Computed values

| formula | system | method | remark | result |
|---|---|---|---|---|
| bare Mo(110) surface | band of the antisymmetric deformation of CH3 bonded to Mo and Si (the higher in wavenumber of 2 such; 2 modes per cell) at the reacting site before the step Cl* + SiMe3* → SiMe3Cl (earlier: SiMe3Cl dissociates at its bond to Cl), cell covering 1.1 square nanometres | r2SCAN+rVV10 | such values missed their lab check in r2SCAN+rVV10 | intensity-weighted band center in the harmonic approximation 1456 cm^-1; harmonic freq. (deuterated, H → D) 1055 cm^-1 |
| monoclinic HfO₂ | Ta–H complex (Ta_Hf–Hᵢ), charge +1, spin 1/2, about C1 symmetry, nucleus: O with 1 Ta at 2.15 Å and 3 Hf at 2.16 to 2.25 Å, 2.15 Å from the atom with the most spin | PBEsol on HSE06 geometries | this charge is never the stable one | isotropic ¹⁷O hyperfine constant A_iso -0.65 MHz; axial component of the ¹⁷O hyperfine tensor, (A∥ − A_iso)/2 -3.24 MHz; oxygen-17 quadrupole coupling constant (QCC) 1.02 MHz; spin-up minus spin-down electron count in the atom's Voronoi cell 0.030 electrons |
| gaseous HfCp2Cl2 | name: dichlorobis(cyclopentadienyl)hafnium | G0W0@ωB97X-D3(BJ)//ωB97X-D3(BJ) | not checked against measurements | binding energy of occupied level 13, counted from the highest, with levels of like energy grouped 23.0 eV; binding energy of occupied level 14, counted from the highest, with levels of like energy grouped 23.2 eV; binding energy of occupied level 15, counted from the highest, with levels of like energy grouped 27.5 eV |
| reaction Al(CH3)2Cl* → Al(CH3)2* + Cl* on Al-terminated θ-CuAl2(001) precovered with 1.1 iPr-amd per nm² | 1.83 nm² cell, iPr-amd: N,N'-diisopropylacetamidinate | rev-vdW-DF2 | this method missed its lab check on clean surfaces' barriers | ETS − EIS, with the adsorbed reactant as initial state 0.24 eV; energy of the activated complex relative to the reactant in the gas phase -1.12 eV |
| a-SiOCN containing 11 at.% H (Si₄₀O₄₀N₁₈C₁₀H₁₄ cell) | reaction Si-N + HBr → Si-Br + H-N of one molecule with one Si-N bond, at a 1.75 Å bond chosen for low transition-state and product energies, attacked Si: 2 O + 2 N, leaving N: 3 Si at 125° and 126° to the bond | r2SCAN+rVV10 | the glass is a bond-switching model | ΔZPE of the pre-reaction complex (vs. free molecule + bare glass) 0.03 eV; zero-point vibrational energy correction to the reaction energy (isolated molecule and bare glass as reactants) 0.16 eV |
| pristine Ti(0001) | ordered monolayer of the carboxylic acid C5H10O2 (R-COOH → RCOO* + ½ H2, R = butyl), Γ = 5.39 molecules nm⁻², 2/cell | optB88-vdW on rev-vdW-DF2 geometries | not checked against measurements; r2SCAN+rVV10's magnetism here may be an artefact; a carboxylate has bent over, and binds through its carbon too; without spin, though the layer may be magnetic | monolayer formation energy per molecule from the uncoated substrate and the vapor (negative values favorable) -5.02 eV |
| dangling bond of N3≡Si• type near the Si₃N₄ interface with both polar faces of Al₀.₂₅Ga₀.₇₅N | 5.1 Å into the amorphous Si3N4 from interface 2, the N face, (000-1), of Al0.25Ga0.75N against Si3N4, total charge 0, reaction: among the atoms of Si-H + NH3, a step that breaks Si-H, Si-H and N-H and forms Si-H, Si-H and H-N | RPBE + transition-state theory with a kT/h prefactor | one path at one site in one model; a more direct path may be much lower; not checked against measurements | log₁₀ of the forward reaction rate (s⁻¹) including zero-point energy at 125 °C -10.7; log₁₀ of the forward reaction rate (s⁻¹) including zero-point energy at 400 °C -0.8; zero-point-corrected log10 of the reverse reaction rate in s⁻¹ at 125 °C -10.7; zero-point-corrected log10 of the reverse reaction rate in s⁻¹ at 400 °C -0.8 |
| a-In–Ga–Zn–O with cation ratio In:Ga:Zn = 2:1:1 | O atom (bonded to 1 In, 1 Ga and 1 Zn; 1.80 Å from the defect) at interstitial H (charge +1; as a hydroxyl; nearest metals Zn at 2.5 Å, In at 2.5 Å, Ga at 2.7 Å, In at 2.7 Å and In at 2.9 Å) | r2SCAN | not checked against measurements; a learned potential made the glass; includes a lasting rearrangement of the glass; without the cell's charged background, about 0.2 eV higher per unit of positive charge; with the core hole its sign may differ | O 1s binding energy shift in the initial-state approximation, relative to the O mean in the pristine film -0.01 eV; initial-state O 1s core-level binding energy shift relative to the same atom in the defect-free structure 0.33 eV |